Simulation summary

Calculations on Br2 F1 In1 Pb1 [Pmmn, orthorhombic] with r2SCAN + spin-orbit coupling yield a spin splitting ΔEVB of 0.00 meV, a k-linear spin-splitting coefficient of the valence band of 0.00 eV Å, a spin-orbit-induced spin splitting in the conduction band of 0.00 meV and a spin-splitting parameter α of the conduction band of 0.00 eV Å. With r2SCAN + spin-orbit coupling, we obtain for Ag1 B2 Cl8 Cs1 [P3̄, trigonal] a spin splitting ΔEVB of 0.00 meV, a k-linear spin-splitting coefficient of the valence band of 0.00 eV Å, a spin-orbit-induced spin splitting in the conduction band of 0.00 meV and a spin-splitting parameter α of the conduction band of 0.00 eV Å. With r2SCAN + spin-orbit coupling, we obtain for perovskite CoInO₃ [Pnma, orthorhombic] a spin splitting ΔEVB of 0.00 meV, a k-linear spin-splitting coefficient of the valence band of 0.00 eV Å, a spin-orbit-induced spin splitting in the conduction band of 0.00 meV and a spin-splitting parameter α of the conduction band of 0.00 eV Å. With r2SCAN + spin-orbit coupling, we obtain for C₆H₁₅Cl₂N [P1̄, triclinic] a spin splitting ΔEVB of 0.00 meV, a k-linear spin-splitting coefficient of the valence band of 0.00 eV Å, a spin-orbit-induced spin splitting in the conduction band of 0.00 meV and a spin-splitting parameter α of the conduction band of 0.00 eV Å. With r2SCAN + spin-orbit coupling, we obtain for Ba4PdP2 [I-42d] a spin splitting ΔEVB of 0.00 meV and a spin-orbit-induced spin splitting in the conduction band of 0.00 meV. With r2SCAN + spin-orbit coupling, we obtain for Cu1 F2 Li1 [R3̄m, rhombohedral] a spin splitting ΔEVB of 0.00 meV, a k-linear spin-splitting coefficient of the valence band of 0.00 eV Å, a spin-orbit-induced spin splitting in the conduction band of 0.00 meV and a spin-splitting parameter α of the conduction band of 0.00 eV Å. Calculations on As1 Cl6 Fr2 Rb1 [Fm3̄m, cubic] with r2SCAN + spin-orbit coupling yield a spin splitting ΔEVB of 0.00 meV, a k-linear spin-splitting coefficient of the valence band of 0.00 eV Å, a spin-orbit-induced spin splitting in the conduction band of 0.00 meV and a spin-splitting parameter α of the conduction band of 0.00 eV Å. Calculations on trizinc diarsenate [P2₁/c, monoclinic] with r2SCAN + spin-orbit coupling yield a spin splitting ΔEVB of 0.00 meV, a k-linear spin-splitting coefficient of the valence band of 0.00 eV Å, a spin-orbit-induced spin splitting in the conduction band of 0.00 meV and a spin-splitting parameter α of the conduction band of 0.00 eV Å.